Crystal; Case; Theory; Remark; Result
P21/c ZrO2 co-doped with 6.25% La and 6.25% Ga on the cation sublattice, charge-compensated by vacancies on 3.12% of O sites; stress-free, one quasi-random Zr28La2Ga2O62 cell; HSE06 on r2SCAN+rVV10 geometries; "not checked against measurements; the polar phase is strongly distorted"; "energy of the highest filled state with respect to the polar Pca2_1 phase's, with the anions as the alignment reference -0.11 eV; ΔE_CBM vs polar Pca21 phase (anion alignment) 0.12 eV"
atomic N adsorbed on bare rutile TiO2(110); coverage 0.87 per nm²; RPBE-D3//r2SCAN+rVV10; "not checked against measurements; depends on the slab's thickness; at best metastable, as a reacted form is lower in r2SCAN+rVV10"; "adsorption energy, negative when adsorption is favourable -1.17 eV; adsorption energy with respect to 1/2 N2(g) 3.89 eV"
Zn/Si co-substituted wurtzite GaN with cation-site fractions of 8.33% Zn and 8.33% Si; stress-free, one quasi-random Ga40Zn4Si4N48 cell, lowest unconstrained path found for polarization reversal in 48 formula units; PBEsol; not checked against measurements; polarisation switching barrier 102.0 meV per formula unit
reaction Ru(EtCp)(dmpd)* → Ru(EtCp)* + dmpd* on Ru(0001) precovered with 10.1 H per nm²; 1.59 nm² cell, dmpd: 2,4-dimethylpentadienyl; rev-vdW-DF2; "this method missed its lab check on clean surfaces' barriers; the search may have missed a lower arrangement of the layer; only an estimate, as no saddle converged; further bonds break past the saddle"; E_a from the adsorbed reactant 0.68 eV